Computed values

gaseous ZrS2⁻, doublet, anion of: zirconium disulfide
functional: ωB97X-D3(BJ)
centre-to-ligand Zr–S distance: 2.250 angstrom
∠S–Zr–S: 120 deg